First-principles data

When SiH2I2 adsorbed on Co/Si-terminated CoSi(100) precovered with 3.4 CH2CHCH2 per nm² (1.17 nm² cell) is calculated with rev-vdW-DF2 (remark: the layer rearranges into a higher form than its reference, and a lower one may exist; it may split as it lands), the q_Bader(ads) is -0.17 e, the change in surface work function after adsorption is 0.55 eV and the largest harmonic frequency of the adsorbed species is 2097 cm-1.
When adsorbed HCO on Ir(111) with preadsorbed CH₂CHCH₂ at 2.9 per nm² (1.03 nm² cell) is calculated with rev-vdW-DF2, the q_Bader(ads) is -0.35 e, the change in surface work function after adsorption is 0.08 eV and the largest harmonic frequency of the adsorbed species is 2840 cm-1.
When AlCl₂ adsorbed on the Al-terminated NiAl(100) surface is calculated with rev-vdW-DF2, the q_Bader(ads) is -0.85 e, the Δφ on adsorption at 1.0 nm² per adsorbate is 0.76 eV and the largest harmonic frequency of the adsorbed species is 511 cm-1.
When ZrCl₄ on hydroxylated MgO(111) (13.1 μ-OH per nm²) (coverage 1.09 per nm², intact) is calculated with r²SCAN+rVV10, the total Bader charge summed over the adsorbate atoms, net of nuclear charge is -0.17 e and the vacuum-level change caused by the adsorbate is 3.91 eV.
When SiH₂Cl adsorbed on the CH₃O-precovered Si-terminated TaSi₂(10-12) surface (7.9 CH₃O/nm²) (1.53 nm² cell) is calculated with rev-vdW-DF2 (remark: the surface itself rearranges; the layer rearranges into a lower form than its reference; the layer has a lower arrangement that the search missed; the search may have missed a lower arrangement of the layer; may include a further rebuilding of the surface), the q_Bader(ads) is -0.56 e, the change in surface work function after adsorption is 0.26 eV and the largest harmonic frequency of the adsorbed species is 2246 cm-1.
When SiH₂Cl₂ adsorbed on bare tetragonal SrTiO₃(001) with SrO termination (coverage 0.83 per nm², intact) is calculated with r²SCAN+rVV10 (remark: the real surface's reconstruction is left out; a bond of the surface opens), the total Bader charge summed over the adsorbate atoms, net of nuclear charge is -0.09 e and the vacuum-level change caused by the adsorbate is 1.50 eV.
When CH3 adsorbed on Mo(110) precovered with 7.1 CO per nm² (1.12 nm² cell) is calculated with rev-vdW-DF2, the q_Bader(ads) is -0.42 e, the change in surface work function after adsorption is -0.34 eV and the largest harmonic frequency of the adsorbed species is 2882 cm-1.
When MoOBr2 adsorbed on Si-terminated Mo3Si(110) precovered with 11.8 O per nm² (1.35 nm² cell) is calculated with rev-vdW-DF2 (remark: the surface itself rearranges; the layer rearranges into a higher form than its reference, and a lower one may exist; the layer has a lower arrangement that the search missed), the q_Bader(ads) is -1.22 e, the change in surface work function after adsorption is 0.05 eV and the largest harmonic frequency of the adsorbed species is 721 cm-1.
We ran rev-vdW-DF2 on single Cl atom on RuSi (CsCl type) (110) terminated by both Ru and Si, with 6.2 preadsorbed P per nm² (0.97 nm² cell) (remark: the surface itself rearranges) and found that its q_Bader(ads) is -0.71 e, its change in surface work function after adsorption is 0.17 eV and its largest harmonic frequency of the adsorbed species is 292 cm-1.
We ran rev-vdW-DF2 on Ru(CH2CHCHCH2)(PhEt) adsorbed on Ru(10-15) precovered with 5.9 CO per nm² (1.69 nm² cell, PhEt: ethylbenzene) (remark: an adsorbed state may be short-lived) and found that its q_Bader(ads) is -0.17 e, its change in surface work function after adsorption is -1.24 eV and its largest harmonic frequency of the adsorbed species is 3164 cm-1.
When adsorbed N₂O on Rh(111) with preadsorbed CO at 9.9 per nm² (1.01 nm² cell) is calculated with rev-vdW-DF2, the q_Bader(ads) is 0.01 e, the change in surface work function after adsorption is -0.23 eV and the largest harmonic frequency of the adsorbed species is 2348 cm-1.
When a CH₃NCH₂ adsorbate on Si-terminated NbSi₂(10-12) bearing 5.9 C atoms nm⁻² (1.53 nm² cell) is calculated with rev-vdW-DF2 (remark: the surface itself rearranges; the layer rearranges into a lower form than its reference; the layer has a lower arrangement that the search missed; the search may have missed a lower arrangement of the layer; the layer is metastable), the q_Bader(ads) is -1.29 e, the change in surface work function after adsorption is -0.34 eV and the largest harmonic frequency of the adsorbed species is 3033 cm-1.
When CH3N(CH)CH2 adsorbed on Pt(111) is calculated with rev-vdW-DF2, the q_Bader(ads) is 0.25 e, the Δφ on adsorption at 1.29 nm² per adsorbate is -1.38 eV and the largest harmonic frequency of the adsorbed species is 3057 cm-1.
When CF₂ adsorbed on the clean Cu(110) surface (coverage 0.93 per nm², intact) is calculated with r²SCAN+rVV10, the total Bader charge summed over the adsorbate atoms, net of nuclear charge is -0.36 e and the Φ(with adsorbate) − Φ(without adsorbate) is 0.20 eV.
We ran r²SCAN+rVV10 on HCOOH on pristine TiN(111) with an outermost Ti layer (coverage 1.08 per nm², intact) (remark: the slab's magnetism is unchecked; the slab's magnetism is probably much exaggerated; at best metastable, as a reacted form is lower in r2SCAN+rVV10) and found that its total Bader charge summed over the adsorbate atoms, net of nuclear charge is -1.31 e, its Φ(with adsorbate) − Φ(without adsorbate) is -0.77 eV and its absolute Hirshfeld spin moment of the adsorbate is 0.07 μB.
When CoCp2 adsorbed on bare Cu2O(111) (coverage 0.81 per nm², intact) is calculated with r²SCAN+rVV10 (remark: partly dissociated, with a bond stretched by over 18%; a dense layer's value rather than a lone molecule's; the surface is metastable, as it has a lower form), the total Bader charge summed over the adsorbate atoms, net of nuclear charge is 0.13 e, the vacuum-level change caused by the adsorbate is -1.02 eV and the absolute Hirshfeld spin moment of the adsorbate is 0.95 μB.
We ran rev-vdW-DF2 on Cu(CH3NC(CH3)NCH2) adsorbed on Al/Cu-terminated η2-CuAl(001) (axes b < c < a) and found that its q_Bader(ads) is -1.85 e, its Δφ on adsorption at 1.23 nm² per adsorbate is -0.64 eV and its largest harmonic frequency of the adsorbed species is 3077 cm-1.
When SiH₂Cl₂ on the GaAs(100) 2×2 reconstruction, As-dimer terminated, one H per dimer (coverage 0.78 per nm², intact) is calculated with r²SCAN+rVV10, the total Bader charge summed over the adsorbate atoms, net of nuclear charge is -0.03 e and the vacuum-level change caused by the adsorbate is -0.33 eV.
When enol acetylacetone adsorbed on clean Au(111) (coverage 0.86 per nm², intact) is calculated with r²SCAN+rVV10 (remark: the real surface's reconstruction is left out), the total Bader charge summed over the adsorbate atoms, net of nuclear charge is 0.03 e and the Φ(with adsorbate) − Φ(without adsorbate) is -0.67 eV.
We ran r²SCAN+rVV10 on O₂ adsorbed on the clean Ni(100) surface (coverage 1.04 per nm², intact) (remark: at best metastable, as a reacted form is lower in r2SCAN+rVV10) and found that its total Bader charge summed over the adsorbate atoms, net of nuclear charge is -0.92 e, its Φ(with adsorbate) − Φ(without adsorbate) is 0.59 eV and its absolute Hirshfeld spin moment of the adsorbate is 0.57 μB.
When SiH3SiH2 adsorbed on Si-terminated CoSi2(111) precovered with 0.7 iPr-dad per nm² (1.49 nm² cell, iPr-dad: 1,4-diisopropyl-1,4-diazabutadiene) is calculated with rev-vdW-DF2, the q_Bader(ads) is -0.06 e, the change in surface work function after adsorption is 0.18 eV and the largest harmonic frequency of the adsorbed species is 2130 cm-1.
When N₂O adsorbed on amorphous HfO₂ with 6.7 F per nm² (coverage 0.84 per nm², intact) is calculated with r²SCAN+rVV10 (remark: one small patch, and a learned potential made the glass; the surface is metastable, as it has a lower form), the total Bader charge summed over the adsorbate atoms, net of nuclear charge is 0.04 e and the vacuum-level change caused by the adsorbate is -0.36 eV.
When SiH₄ adsorbed on the CO-precovered Si-terminated NiSi₂(111) surface (7.8 CO/nm²) (1.15 nm² cell) is calculated with rev-vdW-DF2 (remark: the surface itself rearranges; the layer rearranges into a lower form than its reference; an adsorbed state may be short-lived; the layer has a lower arrangement that the search missed; the layer is metastable), the q_Bader(ads) is 0.02 e, the change in surface work function after adsorption is -0.10 eV and the largest harmonic frequency of the adsorbed species is 2192 cm-1.
We ran r²SCAN+rVV10 on Ta(NtBu)(NEt2)3 adsorbed on bare GaN(10-10) (coverage 0.55 per nm², intact) (remark: partly dissociated, with a bond stretched by over 18%) and found that its total Bader charge summed over the adsorbate atoms, net of nuclear charge is 0.13 e and its vacuum-level change caused by the adsorbate is -1.05 eV.